We ran GGA-PBEsol on HfNbN2 [R-3m] and found that its density ρ is 11.40 g cm⁻³, its energy relative to competing phases is 57 meV per atom and its total DOS at the Fermi energy is 0.21 per eV per atom.